First-principles data

## silicon (100) surface in the 2×1 reconstruction with one fluorine atom at each end of every dimer, etch step (*Si)2(*SiF)SiF + HCl(g) → (*Si)2SiClF + *SiHF (HCl breaking the Si-Si dimer bond), 1.18 nm² supercell
transition-state theory on RPBE//r²SCAN+rVV10 results
remark: r2SCAN+rVV10 missed its lab check on barriers
log₁₀ of the barrier-crossing rate (s⁻¹ per free site) from the gas phase at 25 °C and 1 Torr: -25.6
log₁₀ of the barrier-crossing rate (s⁻¹ per free site) from the gas phase at 250 °C and 1 Torr: -13.4
log₁₀ of the barrier-crossing rate (s⁻¹ per free site) from the gas phase at 600 °C and 1 Torr: -6.8

## a-SiO₂ surface with OH coverage of 4.1 nm⁻², etch step (*O)3SiF + MeOH(g) → (*O)2SiF(OCH3) + *OH (MeOH breaking the Si-O back bond), cleavage of the 1.63 Å bond of the Si initially coordinated by F at 1.58 Å and O at 1.60, 1.61 and 1.63 Å, cell area 1.45 nm²
transition-state theory on HSE06-D3(BJ)//r²SCAN+rVV10 with a CCSD(T) cluster correction results
remark: r2SCAN+rVV10 missed its lab check on barriers; one patch of a glass that a learned potential made; one site of one small amorphous model; the reference surface relaxed to a lower form; the surface is metastable, as it has a lower form
log₁₀ of the barrier-crossing rate (s⁻¹ per free site) from the gas phase at 25 °C and 1 Torr: -14.8
log₁₀ of the barrier-crossing rate (s⁻¹ per free site) from the gas phase at 250 °C and 1 Torr: -7.9
log₁₀ of the barrier-crossing rate (s⁻¹ per free site) from the gas phase at 600 °C and 1 Torr: -4.1
base-10 logarithm of the first-order rate constant in s⁻¹ for reaction of the adsorbed reactant at 25 °C: -12.7
base-10 logarithm of the first-order rate constant in s⁻¹ for reaction of the adsorbed reactant at 250 °C: -2.0
base-10 logarithm of the first-order rate constant in s⁻¹ for reaction of the adsorbed reactant at 600 °C: 3.8

## Cl-covered Si0.5Ge0.5(001)-2×1, strained to the lattice of Si (−2.0%), reaction GeH4(g) + Cl* → H* + GeH3Cl(g) (exchange with a surface group; the two bonds swap partners) at a surface Si atom, 2.36 nm² cell
transition-state theory on HSE06-D3(BJ)//r²SCAN+rVV10 results
remark: not checked against measurements; one random arrangement of the alloy
log10 r (r in s⁻¹ per free site), from the gas phase at 1 Torr and 400 °C: -7.3
log10 r (r in s⁻¹ per free site), from the gas phase at 1 Torr and 600 °C: -4.9
log10 r (r in s⁻¹ per free site), from the gas phase at 1 Torr and 800 °C: -3.3
log10 r (r in s⁻¹ per free site), from the gas phase at 1 Torr and 1000 °C: -2.2